TaZr₂Hf₃N₆ (P3m1, #156), neutral Hf vacancy (site 3 of 3), 48-site supercell, all Δμ = 0 relative to the elemental phases / SevenNet-l3i5 (machine-learned potential) / formation energy 3.10 eV
InPt₅Ge (P4/mmm, #123), neutral In vacancy, 28-site supercell, all Δμ = 0 relative to the elemental phases / PBEsol / formation energy 3.50 eV
Al₃Co₄Ti₂ (P3̄m1, #164), neutral Ti on the Co site (8-fold site), 36-site supercell, all Δμ = 0 relative to the elemental phases / HSE06 (remark: doubtful: it includes the strain energy of another functional's geometry) / formation energy 2.39 eV
MoTiN (P4/nmm, #129), neutral Ti vacancy, 24-site supercell, all Δμ = 0 relative to the elemental phases / WC (remark: doubtful: it includes the strain energy of another functional's geometry) / formation energy 4.31 eV
PbSnS₂ (Pmmm, #47), neutral S vacancy (next to 6 Sn), 24-site supercell, all Δμ = 0 relative to the elemental phases / r2SCAN / formation energy 2.26 eV
ZnV₇ (R3̄m, #166), neutral vanadium vacancy (next to 13 V and 1 Zn), 32-atom cell, Zn-rich growth conditions / HSE06 (remark: doubtful: it includes the strain energy of another functional's geometry) / formation energy 3.24 eV
AlB₃N₄ (P4̄3m, #215), neutral Al vacancy, 64-site supercell, all Δμ = 0 relative to the elemental phases / PBEsol / formation energy 6.50 eV
Ga₂CuTe₄ (P4̄2m, #111), neutral Te vacancy, 28-site supercell, all Δμ = 0 relative to the elemental phases / BEEF-vdW (remark: doubtful: it includes the strain energy of another functional's geometry) / formation energy 1.38 eV
CaMn2NAs (Cmcm), neutral Mn-on-As antisite, 30-atom cell, from the pure elements / r2SCAN+rVV10 / formation energy 4.05 eV
V2MnBr6 (C2/m), neutral Mn-on-V antisite, 27-atom cell, from the pure elements / HSE06 (remark: not the ground state; doubtful: it includes the strain energy of another functional's geometry) / formation energy 0.74 eV
WTiSiGe3 (C2), neutral W vacancy, 36-atom cell, from the pure elements / r2SCAN+SOC (remark: doubtful: it includes the strain energy of another functional's geometry) / formation energy 1.28 eV
HfBa₆O₈ (Fm3̄m, #225), neutral native O interstitial, 30-site supercell, all Δμ = 0 relative to the elemental phases / WC (remark: doubtful: it includes the strain energy of another functional's geometry) / formation energy -0.56 eV
ordered Sn₀.₃₇₅Ge₀.₄₃₇₅Si₀.₁₈₇₅ (Pm, #6), neutral Ge vacancy (site 2 of 7), 32-site supercell, all Δμ = 0 relative to the elemental phases / SCAN (remark: doubtful: it includes the strain energy of another functional's geometry) / formation energy 1.82 eV
Cu₃AuBa₂As₄ (P4̄m2, #115), neutral Au on the Cu site (4-fold site), 40-site supercell, all Δμ = 0 relative to the elemental phases / r2SCAN / formation energy -0.03 eV
PbCdSn2Se4 (Pmmm), neutral Cd-on-Sn antisite, 32-atom cell, from the pure elements / LDA (remark: doubtful: it includes the strain energy of another functional's geometry) / formation energy 0.16 eV
Sc6O (P-31m), neutral O vacancy, 28-atom cell, Sc-rich / PBEsol / formation energy -0.01 eV
YbCoIn5 (P4/mmm), neutral In-on-Yb antisite, 28-atom cell, from the pure elements / TM (remark: doubtful: it includes the strain energy of another functional's geometry) / formation energy 2.85 eV
Ti4Cu3Al (P4mm), neutral Ti vacancy (site 3 of 4), 32-atom cell, from the pure elements / HSE06 (remark: doubtful: it includes the strain energy of another functional's geometry) / formation energy 3.06 eV
Ga₆Fe₆Mn (Immm, #71), neutral Ga vacancy (6-fold site), 26-site supercell, all Δμ = 0 relative to the elemental phases / PET-OMat-S (machine-learned potential) / formation energy 1.60 eV
Cu₂Au₇ (P6̄2m, #189), neutral B in an interstitial position, 27-atom cell, Au-rich growth conditions / r2SCAN+SOC (remark: doubtful: it includes the strain energy of another functional's geometry) / formation energy 1.23 eV
Al₂Ga₃InN₆ (P2, #3), neutral In on the Ga site (site 1 of 2), 24-site supercell, all Δμ = 0 relative to the elemental phases / SevenNet-0 (machine-learned potential) / formation energy 1.66 eV
NbZrGe₂Sb₂ (P4mm, #99), neutral C in an interstitial position, 24-site supercell, all Δμ = 0 relative to the elemental phases / LAK (remark: doubtful: it includes the strain energy of another functional's geometry) / formation energy 2.85 eV
TiGe₃O₈ (P2/m, #10), neutral Ge on the Ti site, 48-site supercell, all Δμ = 0 relative to the elemental phases / r2SCAN / formation energy 4.71 eV
Ga₆CuSr (P4/mmm, #123), neutral Ga vacancy (next to 5 Ga), 32-site supercell, all Δμ = 0 relative to the elemental phases / HSE06 (remark: doubtful: it includes the strain energy of another functional's geometry) / formation energy 1.03 eV
NbCuAl (I4mm), neutral Cu-on-Nb antisite, 27-atom cell, from the pure elements / optB88-vdW (remark: doubtful: it includes the strain energy of another functional's geometry) / formation energy 0.86 eV
TlRuOCl₄, neutral Cl vacancy in a sheet, 28-site supercell, all Δμ = 0 relative to the elemental phases / HSE06 (remark: doubtful: it includes the strain energy of another functional's geometry) / formation energy 0.89 eV
Cs₂SiS₃ (C2/m, #12), neutral S on the Si site, 36-site supercell, all Δμ = 0 relative to the elemental phases / PET-OMat-S (machine-learned potential) / formation energy 3.69 eV
Pt₉MnSc₂ (P4/mmm, #123), neutral Mn on the Pt site (site 1 of 4), 24-site supercell, all Δμ = 0 relative to the elemental phases / PET-OMat-S (machine-learned potential) / formation energy 0.01 eV
Al₄B₃P₃As₄ (R3m, #160), neutral As vacancy (site 3 of 4), 56-site supercell, all Δμ = 0 relative to the elemental phases / HSE06 (remark: doubtful: it includes the strain energy of another functional's geometry) / formation energy 2.82 eV
AlGa₃N₃P (Pm, #6), neutral Ga vacancy (site 3 of 3), 32-site supercell, all Δμ = 0 relative to the elemental phases / r2SCAN+rVV10 / formation energy 1.97 eV
Nb₂CN (P3m1, #156), neutral C vacancy (site 2 of 2), 32-site supercell, all Δμ = 0 relative to the elemental phases / r2SCAN / formation energy 1.30 eV
Al₈Ag₄CaSi (P4mm, #99), neutral Si on the Ag site (site 4 of 4), 28-site supercell, all Δμ = 0 relative to the elemental phases / LAK (remark: doubtful: it includes the strain energy of another functional's geometry) / formation energy -0.01 eV